{"compound": "BiUTe(100) surface", "space_group": "#129", "system": "8.7 Å thick layer", "method": "PBEsol", "DOS near E_F (about ±0.2 eV) [states/eV per atom]": 2.658, "spin polarisation of the electronic states near the Fermi level [%]": 85.26, "largest local magnetic moment (spin contribution) [Bohr magnetons]": 2.399}
{"compound": "MnAt₂", "space_group": "#12", "system": "neutral Li at an interstitial site (Liᵢ), supercell size: 36 atoms", "method": "r²SCAN", "remark": "doubtful", "M_tot per cell [Bohr magnetons]": 0.000, "largest local magnetic moment (spin contribution) [Bohr magnetons]": 4.607}